Computed values

formula & space group & theory & result \\
\hline
TiZnSi & Cmcm & PBEsol & lowest optical phonon frequency at Γ (imaginary shown as negative) 89.67 cm^-1; EPC constant λ 0.540; mean free path of electrons at 300 K 3.462 nm \\
ScCd$_{2}$BiO$_{6}$ & R3 & SevenNet-0 (machine-learned potential) & elastic constant C$_{44}$ 55.14 GPa; Poisson's ratio (Voigt–Reuss–Hill average) 0.325; polycrystalline P-wave velocity 5.345 km s⁻¹; shear sound speed (polycrystalline) 2.722 km s⁻¹; θ$_{D}$ from elastic constants 381.4 K \\